Calculated properties

crystal & symmetry & functional & unit cell dimension a [Å] & lattice parameter c [Å] & crystallographic density D$_{x}$ [g/cm3] & avg. NN distance r$_{NN}$ [Å] & average distance d$_{avg}$ from Se to the 2 nearest atoms [Å] \\
\hline
Ga$_{2}$SbSe$_{4}$ & I4/m & r2SCAN & 7.691 & 6.358 & 5.096 & 2.497 & 2.430 \\